Computed values

Co4NiAl3 (P4mm, #99) / GGA-PBEsol / volume per atom: 12 Å³/atom
PbCoS2 (P4/nmm, #129) / PET-OMat-S (machine-learned potential) / bulk modulus B0: 61 GPa
Cr2Rh3 (I4/mmm, #139) / MS0 / formation energy: 0.0 eV atom⁻¹
Cr3Si-type Ti3Pt, +0.75% shear, axes [110] and [001] / optB88-vdW / theoretical bandgap energy: 0.0 eV [observed: unstrained Ti3Pt (A15, Pm-3n): band gap 0 eV (a metal, no gap)]
TiNb3S4Se4 (P3m1, #156) / vdW-DF-cx / theoretical bandgap energy: 0.0 eV
La2Ag3Al (Fmmm, #69) / r2SCAN meta-GGA / largest Ag–ligand distance in the first coordination shell: 2.859 Å
PbSi4 (Imm2) / TPSS (remark: doubtful: it includes the strain energy of another functional's geometry) / formation energy: 0.3 eV atom⁻¹
Ni2P (P42/mnm, #136) / PBEsol+DMFT / largest screened d-shell local moment in the paramagnetic phase: 0.061 Bohr magnetons / largest instantaneous d-shell magnetic moment: 0.956 Bohr magnetons / ratio of the quasiparticle effective mass to the band mass: 1.288